We ran DFT (r2SCAN) on Ca2Co3Ga9 (C2/c, #15) and found that its volume per atom is 15.7 Å3/atom.

When KTl3Np2Te6 (C2/m, #12) is calculated with r²SCAN+rVV10, the distance between the nearest neptunium and tellurium atoms is 3.09 Å, the distance between the nearest thallium and tellurium atoms is 3.14 Å and the distance between the nearest potassium and tellurium atoms is 3.46 Å.

We ran DFT (r2SCAN) on Pd6AuZn2 (P4_2/mnm, #136) and found that its volume per atom is 14.9 Å3/atom.

When Y3Ni2PdIn3 (P-62m) is calculated with DFT (r2SCAN), the absorptive part ε2 of the interband dielectric function averaged from 800 to 2500 nm is 26.

We ran DFT (r2SCAN) on CoPt12Cu3 (P4/mmm, #123) and found that its occupation n_3d per Co atom is 7.5, its Co 3d-band center vs. EF (occupied states) is -2.90 eV, its occupation n_5d per Pt atom is 9.0, its Pt 5d-band center vs. EF (occupied states) is -3.50 eV, its occupation n_3d per Cu atom is 9.7 and its Cu 3d-band center vs. EF (occupied states) is -2.32 eV.

When V2Ni9Pt (P4/mmm) is calculated with DFT (r2SCAN), the formation energy is -0.15 eV/atom.

When CaCuAg2Al2 (Cmmm) is calculated with DFT (r2SCAN), the G is 45.7 GPa, the Young's modulus is 116 GPa, the ν is 0.27, the density ρ is 5.61 g/cm3, the K is 82.8 GPa and the universal anisotropy index A^U is 0.16.

We ran DFT (r2SCAN) on BaU2N4 (Fd-3m, #227) and found that its modulus of the U atomic spin moment with SO coupling is 0.85 μ_B and its total ms (with SOC) is 1.85 μB per formula unit.

When zirconium tungsten molybdate (R3, #146) is calculated with r²SCAN+SOC, the VB spin splitting is 0.00 meV and the spin-orbit-induced spin splitting in the conduction band is 0.00 meV.

We ran DFT (r2SCAN) on SrBe2H6 (C2/m, #12) and found that its occupation n_1s per H atom is 1.2 and its DOS-weighted average of E − E_VBM over occupied H 1s states is -2.08 eV.

We ran r²SCAN+rVV10 on Rb4Mg3Cl10 (I4/mmm, #139) and found that its me* is 0.45 mₑ.

When Pt2NiAl (P4/mmm) is calculated with DFT (r2SCAN), the density of states at the Fermi energy including spin-orbit interaction is 0.45 per eV per atom and the E_coh (SOC) is 5.30 eV/atom.

We ran DFT (r2SCAN) on La2RhGe3 (Fmmm, #69) and found that its formation energy is -0.97 eV/atom.

When Ba6As2I3Cl (C2/m, #12) is calculated with r²SCAN+rVV10, the Ba 5d partial density of states at the Fermi level per eV per Ba atom is 0.70, the As 4s partial density of states at the Fermi level per eV per As atom is 0.001, the As 4p partial density of states at the Fermi level per eV per As atom is 0.050, the I 5p partial density of states at the Fermi level per eV per I atom is 0.031 and the Cl 3p partial density of states at the Fermi level per eV per Cl atom is 0.018.

We ran r²SCAN+rVV10 on Sr3Mn2Cu2Sb4 (P-3m1, #164) and found that its elastic tensor component C11 is 109 GPa, its elastic tensor component C12 is 33.2 GPa, its elastic tensor component C13 is 27.0 GPa, its elastic tensor component C33 is 79.1 GPa, its elastic tensor component C44 is 32.2 GPa and its elastic tensor component C14 is 4.9 GPa.

When AuSb2Te (R-3m, #166) is calculated with r²SCAN+rVV10, the CIE 1976 lightness is 94, the CIELAB a* (+ red, − green) is 1, the yellowness (b*) is 1 and the C* is 1.

We ran r²SCAN+rVV10 on Ca2CdSnCl8 (P2/m) and found that its mean Bader charge on calcium atoms is 1.61 e, its mean Bader charge on cadmium atoms is 1.26 e, its mean Bader charge on tin atoms is 1.38 e and its mean Bader charge on chlorine atoms is -0.73 e.

We ran DFT (r2SCAN) on BaCaMgAl (F-43m, #216) and found that its mean Ba Bader volume is 31.1 Å3, its mean Ca Bader volume is 18.0 Å3, its mean Mg Bader volume is 34.5 Å3 and its mean Al Bader volume is 48.5 Å3.

When Ir-193 Mossbauer data on Cr5Ir (P4/mmm, #123) is calculated with DFT (r2SCAN), the isomer shift at Ir nuclei with respect to a metallic Ir absorber is 0.59 mm/s.

We ran hybrid DFT (HSE06) on C13H12BF2N3 (P-1, #2) and found that its theoretical bandgap energy is 2.56 eV.

When RuRhPt6 (C2/m, #12) is calculated with DFT (r2SCAN), the mean Ru Bader volume is 13.1 Å3, the mean Rh Bader volume is 13.5 Å3 and the mean Pt Bader volume is 15.5 Å3.

When LiLaBi2 (P4/nmm, #129) is calculated with r²SCAN+rVV10, the intraband plasma frequency is 4.02 eV, the root-mean-square Fermi velocity is 6.93 ×10⁵ m/s, the ρ0 × λ is 29.3 ×10⁻¹⁶ Ω m², the minimum plasma energy ħω_p is 1.08 eV, the largest intraband plasma frequency is 4.87 eV and the figure of merit ρλ along the optimal transport axis is 20.8 ×10⁻¹⁶ Ω m².

When Eu2VO4 (C2/m, #12) is calculated with r²SCAN+U, the vanadium electric field gradient (Vzz) is -1.01 ×10²¹ V/m², the V quadrupolar asymmetry parameter ηQ is 0.84, the absolute value of the nuclear quadrupole coupling constant of vanadium is 1.27 MHz and the highest V NQR frequency is 0.252 MHz.

When CsPuVCl6 (P312) is calculated with hybrid DFT (HSE06), the theoretical smallest direct gap is 3.69 eV.